DFT results

crystal  symmetry  case  functional  result  experiment
B2 Hg9 O6  R-3  -  DFT (PBEsol)  volume per atom 20.8 A^3/atom  -
MgGa3Ge  P4/nmm  compare: mixture  DFT-LDA  band gap calculated within the local density approximation 0.00 eV  -
Ag2ZnSiS4  Pc  -  r2SCAN+rVV10  magnetization M 0.00 μB per atom  -
Ti2MnB2  P4/mbm  -  DFT (r2SCAN)  phonon-limited resistivity along the most conductive direction at 300 K 9.38 micro-ohm cm; maximum-to-minimum directional resistivity ratio 3.05; electrical resistivity due to phonon scattering at 77 K, calculated with Ziman's formula and the r2SCAN functional 0.78 micro-ohm cm; temperature coefficient of resistivity (TCR) due to electron-phonon scattering at 300 K, calculated with r2SCAN 0.467 % per K; τ<sub>Drude</sub> (300 K, r2SCAN) 26.5 fs; r2SCAN plasma frequency 3.30 eV  -
Bi1 Li1 Te2  R-3m  -  DFT (r2SCAN)  volume per atom 29.9 A^3/atom  -
Au2 La1 Na1 Sb2  P-6m2  -  r2SCAN+rVV10  E<sub>form</sub> -0.74 eV per atom  -
Bi6 O20 P4 Pb1  P-1  -  r2SCAN+rVV10  highest value of the Brillouin figure n⁷p²/(ρv) 165.2 10⁻⁹ m² s/kg; pressure dependence of the mean index of refraction d⟨n⟩/dP 6.63 10⁻³ per GPa; stress-optical constant C<sub>max</sub> 10.4 per TPa; max. AOFM for longitudinal acoustic waves 5.15 10⁻¹⁵ s³/kg  -
NaAgBi2S4  R-3m  -  hybrid DFT (HSE06)  theoretical band gap 1.55 eV  -
K3NaAu2As2  C2/m  -  r2SCAN+rVV10  min. optical phonon freq. (Γ point) 21 cm^-1; frequency of the highest optical mode at the Γ point (LO–TO splitting included) 282 cm^-1  -
H6 Hf2 Y1  I4/mmm  -  DFT (r2SCAN)  volume per atom 9.5 A^3/atom  -
cubic BaMoO<sub>3</sub>  -  -  DFT (r2SCAN)  largest local moment 0.82 μB; net magnetization 0.00 T; abs((N_↑ − N_↓)/(N_↑ + N_↓)) at E<sub>F</sub> 0.0 %  -
Hf1 O6 Sr2 Zr1  P2<sub>1</sub>/c  -  hybrid DFT (HSE06)  theoretical direct band gap 5.54 eV; density ρ 6.55 g/cm3  -
B1 Cl2 Ta2  P-3m1  -  r2SCAN+rVV10  magnetization M 0.00 μB per atom  -
ordered GaSe<sub>0.25</sub>S<sub>0.75</sub>  R3m  -  r2SCAN+rVV10 with independent particles and HSE06's gap  independent-particle electronic dielectric constant 6.39; variation of the optical absorption onset with polarisation 1.20 eV; maximum theoretical power conversion efficiency (PCE) of a solar absorber layer 500 nm thick 11.4 %; optical absorption coefficient α at 589 nm 0.00 per μm  -
Ca3 La2 Se4 Zn5  R-3m  -  DFT (r2SCAN)  volume per atom 23.4 A^3/atom  -
anti-CdI2-type Ti<sub>2</sub>O  -  -  r2SCAN+rVV10  density ρ 5.14 g/cm3; energy of cohesion 6.25 eV per atom; N(E<sub>F</sub>) 0.31 per eV per atom  density = 5 g/cm³ (hexagonal, X-ray density)